Q: What does LDA give for Ca2SnS2O2 (space group Pbam, orthorhombic) (remark: doubtful: it includes the strain energy of another functional's geometry)?
A: The ΔH_mix relative to Ca2SnO4 (Pbam) and Ca2SnS4 (Pbam) is 207.3 meV/atom.

Task: estimate the GAM result for Ca4Sn2S3O5 (space group Pm, monoclinic) (remark: doubtful: it includes the strain energy of another functional's geometry).
Answer: ΔH_mix relative to Ca2SnO4 (Pbam) and Ca2SnS4 (Pbam) 99.69 meV/atom